Computed values

## low-density non-crystalline InGaZnO4 (mass density 5.24 g/cm³), O atom (bonded to 3 In and 1 Zn; 2.65 Å from the defect) at an O vacancy (charge +2; the missing O was bonded to 2 In and 2 Zn; nearest metals Zn at 2.3 Å, Zn at 3.1 Å, In at 3.1 Å and In at 3.2 Å)
r²SCAN results
remark: such values missed their lab check; a learned potential made the glass; the sign means little, as η is near 1
¹⁷O C_Q: 1.97 MHz
EFG asymmetry parameter η: 0.91